Bi monomer at a close-packed step on Ag(100) by RPBE (remark: the same calculation in r2SCAN+rVV10 missed its lab check on barriers) -> hopping activation energy on the upper side of the step, on the terrace 0.631 eV, step-edge diffusion barrier (hopping along the step's foot) 0.283 eV, interlayer hopping barrier Ea, upper step edge → lower terrace 0.961 eV, ES barrier for descent by hopping, E_saddle(step) − E_saddle(terrace) 0.309 eV, downhill exchange barrier at the step, from the upper edge 0.431 eV, EES (exchange), descent saddle relative to terrace saddle -0.221 eV
single Co atom adsorbed at the B step edge (triangular microfacet) of Zr(0001) by r²SCAN+rVV10 (remark: this method missed its lab check on barriers; functionals disagree on its spin; the slab's magnetism may be an artefact) -> hopping activation energy on the upper side of the step, on the terrace 0.133 eV, step-edge diffusion barrier (hopping along the step's foot) 0.134 eV, interlayer hopping barrier Ea, upper step edge → lower terrace 1.198 eV, ES barrier for descent by hopping, E_saddle(step) − E_saddle(terrace) 0.944 eV, downhill exchange barrier at the step, from the upper edge 0.080 eV, EES (exchange), descent saddle relative to terrace saddle -0.174 eV
a single Ti adatom at a close-packed step of Nb(110) by DFT (PBEsol) (remark: the same calculation in r2SCAN+rVV10 missed its lab check on barriers; functionals disagree on its spin) -> hopping activation energy on the upper side of the step, on the terrace 0.149 eV, step-edge diffusion barrier (hopping along the step's foot) 0.316 eV, interlayer hopping barrier Ea, upper step edge → lower terrace 1.288 eV, ES barrier for descent by hopping, E_saddle(step) − E_saddle(terrace) 0.996 eV, downhill exchange barrier at the step, from the upper edge 0.527 eV, EES (exchange), descent saddle relative to terrace saddle 0.235 eV
single Mn adatom at an A step (with a square microfacet) of Pd(111) by r²SCAN+rVV10 (remark: this method missed its lab check on barriers; the slab's magnetism may be an artefact) -> hopping activation energy on the upper side of the step, on the terrace 0.103 eV, step-edge diffusion barrier (hopping along the step's foot) 0.378 eV, interlayer hopping barrier Ea, upper step edge → lower terrace 0.575 eV, ES barrier for descent by hopping, E_saddle(step) − E_saddle(terrace) 0.636 eV, downhill exchange barrier at the step, from the upper edge 0.309 eV, EES (exchange), descent saddle relative to terrace saddle 0.370 eV